Simulation summary

compound; case; theory; remark; result
α-cristobalite SiO2(101) with 4.9 single silanols per nm²; "reaction O-Si(NCO)3* + H2O → O-Si(NCO)2(OH)* + HNCO (co-reactant's ligand exchange; following O-H* + Si(NCO)4 → O-Si(NCO)3* + HNCO; the grafted Si is bonded to one O of the surface), 1.63 nm² cell"; transition-state theory on HSE06-D3(BJ)//r2SCAN+rVV10; r2SCAN+rVV10 missed its lab check on barriers; "log10 of the number of barrier crossings per second per free site from the gas at 1 Torr and 100 °C -4.0; log10 of the number of barrier crossings per second per free site from the gas at 1 Torr and 200 °C -3.1; log10 of the number of barrier crossings per second per free site from the gas at 1 Torr and 300 °C -2.5; log10 of the number of barrier crossings per second per free site from the gas at 1 Torr and 400 °C -2.1; log10 of the rate constant (s⁻¹) for reaction from the adsorbed state at 100 °C -2.1; log10 of the rate constant (s⁻¹) for reaction from the adsorbed state at 200 °C 0.7"
H/Ge(110) at a coverage of one H on every top-layer Ge atom; etch step Br2(g) → Br (on a further Ge) + Br (on the site's own Ge), with the surface's Ge-Ge and Ge-Ge parted, and Ge-H formed (the first reaction of Br2 near the Ge-Ge chain bond of (*Ge)(*GeH)2GeH), simulation box with 1.36 nm² in-plane area; transition-state theory on RPBE//r2SCAN+rVV10; "r2SCAN+rVV10 missed its lab check on barriers; another bond may react more easily"; "decadic logarithm of the barrier-crossing frequency per vacant site in s⁻¹ from the gas at 1 Torr and 25 °C -7.8; decadic logarithm of the barrier-crossing frequency per vacant site in s⁻¹ from the gas at 1 Torr and 250 °C -3.1; decadic logarithm of the barrier-crossing frequency per vacant site in s⁻¹ from the gas at 1 Torr and 600 °C -0.4"
Si(100)-(2×1):H with one H per dimer atom; etch step H2O2(g) → H2O (near the surface, with no covalent bond to it) + O (on the site's neighbour Si and the site's own Si), with the surface's Si-Si (the named bond) parted (the first reaction of H2O2 near the Si-Si back bond of (*Si)2(*SiH)Si(OH)), simulation box with 1.18 nm² in-plane area; transition-state theory on HSE06-D3(BJ)//r2SCAN+rVV10; "r2SCAN+rVV10 missed its lab check on barriers; a lower path may exist; another bond may react more easily"; "decadic logarithm of the barrier-crossing frequency per vacant site in s⁻¹ from the gas at 1 Torr and 25 °C -11.4; decadic logarithm of the barrier-crossing frequency per vacant site in s⁻¹ from the gas at 1 Torr and 250 °C -5.9; decadic logarithm of the barrier-crossing frequency per vacant site in s⁻¹ from the gas at 1 Torr and 600 °C -2.7; log10 of the rate constant in s⁻¹ for reaction from the adsorbed state at 25 °C -7.3; log10 of the rate constant in s⁻¹ for reaction from the adsorbed state at 250 °C 1.1; log10 of the rate constant in s⁻¹ for reaction from the adsorbed state at 600 °C 5.7"
clean (110) surface of GaAs; "reaction H2S(g) → SH* + H* (dissociative adsorption; SH goes to the Ga atom and H to the As atom) at two bonded surface atoms (bare Ga and bare As), slab model with a 1.35 nm² lateral cell"; transition-state theory on HSE06-D3(BJ)//r2SCAN+rVV10; r2SCAN+rVV10 missed its lab check on barriers; "log10 of the number of barrier crossings per second per free site from the gas at 1 Torr, 400 °C 1.5; log10 of the number of barrier crossings per second per free site from the gas at 1 Torr, 550 °C 1.7; log10 of the number of barrier crossings per second per free site from the gas at 1 Torr, 700 °C 1.9; log10 of the rate constant in s⁻¹ from the adsorbed state at 400 °C 5.6; log10 of the rate constant in s⁻¹ from the adsorbed state at 550 °C 6.9; log10 of the rate constant in s⁻¹ from the adsorbed state at 700 °C 7.9"